Computed values

[binary-encounter-Bethe (BEB) theory on Hartree-Fock orbitals with an ωB97M-V threshold] gaseous GaCl2(NMe3), name: dichloro(trimethylamine)gallium (remark: not checked against measurements): electron-impact ionization rate coefficient (Maxwellian electrons, kT = 2 eV) = 5.8e-16 m³/s, electron-impact ionization rate coefficient (Maxwellian electrons, kT = 3 eV) = 4.1e-15 m³/s, electron-impact ionization rate coefficient (Maxwellian electrons, kT = 5 eV) = 2.5e-14 m³/s, electron-impact ionization rate coefficient (Maxwellian electrons, kT = 10 eV) = 1.3e-13 m³/s
[PBEsol (partly with r2SCAN force constants) + T-matrix and Boltzmann transport] 4H-silicon carbide, Be_C, 4H, C(k) site, q = +4, off-center Be (vacancy-interstitial-like), no phonon-carrier scattering, n_def = 1×10²⁰ cm⁻³, orientational average (remark: the same calculation in r2SCAN missed its lab check on dopants that give free carriers; the defect's scattering is probably a little low; from a small supercell, whose images affect the defect strongly): lattice thermal conductivity at 300 K (with only the defect's force-constant change) = 175 W/(m K)
[r2SCAN+rVV10] (10-14) MgCl2 surface, reaction Mg(PMe3)2* + 2 Cl* → Mg vacancy + MgCl2(PMe3)2(g) at a top Mg atom (originally bonded to 5 Cl), surface unit cell of 1.56 nm² (remark: not checked against measurements; a state may be metastable): desorption energy of the etch product = 2.55 eV
[r2SCAN+rVV10] rock salt GaN with Ca on 25% of the cation sites and Hf on 25% of the cation sites, stress-free, one quasi-random Ga24Ca12Hf12N48 cell (remark: this method missed its lab check): energy relative to the wurtzite phase = 123.6 meV per formula unit